Computed values

compound & symmetry & theory & result \\
\hline
Zr5GaGe3 & P63/mcm & r2SCAN meta-GGA & volumetric mass density 7.22 g/cm3; cohesion energy 5.60 eV per atom; N(E$_{F}$) 0.55 per eV per atom \\
MnPbCs$_{4}$S$_{4}$ & I-4 & DFT (PBE) & cell volume per atom 35.5 Å³ per atom \\